Computed values

Compound & Symmetry & System & Theory & Remark & Result \\
\hline
GaAl$_{5}$Sb$_{5}$As & Pm, No. 6 & - & HSE06@PBE & - & calculated band gap 1.0 eV \\
Cs$_{2}$FI & P4/mbm, No. 127 & - & BLYP & - & reciprocal of the direction-averaged inverse hole effective mass 0.889 m₀; VRH shear modulus G 4.04 GPa; E$_{VRH}$ 10.91 GPa; single-crystal elastic constant C11 18.87 GPa; single-crystal elastic constant C12 7.30 GPa; single-crystal elastic constant C13 5.60 GPa \\
Pd$_{2}$In$_{3}$ & P$\bar{3}$m1, No. 164 & - & PET-MAD-S 1.6 (machine-learned potential) & - & mean atomic volume 20 Å^3/atom \\
MgCd$_{2}$Cl$_{6}$ & P$\bar{3}$1m, No. 162 & 2D sheet, 3-layer & PBEsol+D3(BJ) & - & ionisation energy 7.9 eV \\
Li$_{2}$AgAl(110) surface & F$\bar{4}$3m, No. 216 & 11.0 Å slab & DFT-PBE & - & density of states within about 0.2 eV of the Fermi energy 0.387 states/eV per atom \\
HfZrCl8 & P2 & - & DFT (LDA) & doubtful: it includes the strain energy of another functional's geometry & formation energy -2.0 eV atom⁻¹ \\
MoReS$_{2}$Se$_{2}$ & Cm, No. 8 & 2D sheet, 1L nanosheet & rev-vdW-DF2 & - & density of states within about 0.2 eV of the Fermi energy 0.494 states/eV per atom \\
PbHfSi3O9 & P-6c2 & - & DFT (LDA) & doubtful: it includes the strain energy of another functional's geometry & formation energy -3.1 eV atom⁻¹ \\
In2Al2AsPSb2 & Pm & - & DFT (r2SCAN) & - & largest normal-mode wavenumber at the simulation cell's Brillouin-zone center 347.4 cm-1; alloy formation enthalpy from the Pm parent compounds InAlAsSb and InAlPSb 7.468 meV atom⁻¹ \\
InTe & R3m, No. 160 & 2D sheet, 3-layer & PBE+D3 & doubtful & ionisation energy 4.9 eV \\
ordered Mg$_{0.6}$Zn$_{0.4}$O(001) surface & Immm, No. 71 & 22.5 Å slab & DFT (r2SCAN) & - & ionisation energy 4.4 eV \\
Cs$_{2}$CdCl$_{2}$F$_{2}$ & I4/mmm, No. 139 & - & DFT-PBE & - & bulk modulus K 20 GPa \\